Computed values

H-terminated Si(110) (one H per surface Si atom), band of the Si-H stretch of SiH bonded to three Si (the higher in wavenumber of 2 such; one mode per cell) at the reacting site after the step Si-H* + SiMe3(NMe2) → Si-SiMe3* + HNMe2, cell area 1.3 nm²
functional: DFT (PBEsol)
remark: the product may have lower forms
harmonic wavenumber: 2136 cm⁻¹

gaseous CBrI2⁺, singlet, cation of: bromodiiodomethyl radical
functional: ωB97X-D3(BJ)
harmonic vibrational frequency of mode 1 of 6 (ascending order): 128 cm⁻¹
harmonic vibrational frequency of mode 2 of 6 (ascending order): 148 cm⁻¹
harmonic vibrational frequency of mode 3 of 6 (ascending order): 267 cm⁻¹
harmonic vibrational frequency of mode 4 of 6 (ascending order): 384 cm⁻¹
harmonic vibrational frequency of mode 5 of 6 (ascending order): 836 cm⁻¹
harmonic vibrational frequency of mode 6 of 6 (ascending order): 879 cm⁻¹

hafnium dioxide in Pca2_1, pair made of interstitial hydrogen and a hafnium vacancy defect, charge -3, C1 symmetry, local vibrational mode: the highest of 2, mainly a stretch of O-H
functional: PBEsol at r2SCAN's lattice
harmonic wavenumber: 3575 cm⁻¹

amorphous Si3N4 with 4.3 NH2 and 4.3 NH per nm², band of the N-H stretch of weakly hydrogen-bonded NH bonded to two Si (one mode per cell), 1.2 nm² cell
functional: rev-vdW-DF2
remark: such values missed their lab check in r2SCAN+rVV10; one small patch, and a learned potential made the glass
harmonic wavenumber: 3346 cm⁻¹

AlN(10-10) fully covered with Al–NH2 and N–H groups (one adsorbate per top-layer Al or N), band of the N-H stretch of weakly hydrogen-bonded NH bonded to Al and Si (one mode per cell) at the reacting site after the step N-H* + SiMe3(NMe2) → N-SiMe3* + HNMe2, cell area 0.9 nm²
functional: DFT (PBEsol)
remark: the product may have lower forms
harmonic wavenumber: 3254 cm⁻¹

amorphous SiO2 with 4.1 OH per nm², band of the antisymmetric C-H stretch of CH3 bonded to N (the 3rd highest in wavenumber of 3 such; 2 modes per cell) at the reacting site after the step O-H* + O-Hf(C5H5)(NMe2)2* → (O)2Hf(C5H5)(NMe2)* + HNMe2 (earlier: HfCp(NMe2)3 binds at O-H and loses NMe2 as HNMe2), 1.5 nm² cell
functional: rev-vdW-DF2
remark: such values missed their lab check in r2SCAN+rVV10; one small patch, and a learned potential made the glass; the product may have lower forms
mean harmonic wavenumber weighted by IR intensity: 2929 cm⁻¹

diamond-cubic germanium, pair made of interstitial hydrogen and a substitutional carbon atom, at the measured lattice, charge -1, C3v symmetry, local vibrational mode: the 2nd highest of 4, a bend or wag of H across its bond to C, 2-fold degenerate
functional: HSE06 hybrid DFT
ω_harm (64-site cell, 1 k-point): 1088 cm⁻¹

4H-carborundum, pair made of interstitial hydrogen and a boron-for-carbon substitution, 4H polytype, charge 0, Cs symmetry, local vibrational mode: the highest of 2, mainly a stretch of B-H
functional: HSE06 at r2SCAN's lattice
harmonic wavenumber: 2597 cm⁻¹

gaseous As(O)H, name: hydridooxoarsenic
functional: ωB97X-D3(BJ)
harmonic vibrational frequency of mode 1 of 3 (ascending order): 881 cm⁻¹
harmonic vibrational frequency of mode 2 of 3 (ascending order): 1031 cm⁻¹
harmonic vibrational frequency of mode 3 of 3 (ascending order): 2045 cm⁻¹

Si0.5Ge0.5(100)-(2×1), with one H on each dimer atom, band of the bend of GeH bonded to three Si (mixed with the bend of GeH bonded to Ge and two Si; 2 modes per cell) at the reacting site before the step Si-H* + MoO2Cl2 → Si-MoO2Cl* + HCl, 1.2 nm² cell
functional: DFT (PBEsol)
remark: one random arrangement of the alloy
mean harmonic wavenumber weighted by IR intensity: 542 cm⁻¹

sapphire (aluminium oxide), pair made of interstitial hydrogen and a hafnium-for-aluminum substitution, charge -1, C1 but nearly C3 symmetry, local vibrational mode: the highest of 3, mainly a stretch of Hf-H
functional: HSE06 at r2SCAN's lattice
harmonic wavenumber: 2357 cm⁻¹

ordered Hf0.5Zr0.5O2 in Pc, pair made of interstitial hydrogen and a carbon-for-oxygen substitution, polar orthorhombic phase, Hf and Zr in alternate (001) planes, charge +3, at a 3-fold site of O, C1 symmetry, local vibrational mode: the 2nd highest of 5, a bend or wag of H across its bond to C
functional: HSE06 at r2SCAN's lattice
remark: the structure may be metastable in r2SCAN
harmonic wavenumber: 1389 cm⁻¹